Calculated properties

BiVCl<sub>6</sub> in R-3 / r2SCAN+SOC / net spin moment 0.25 μB per atom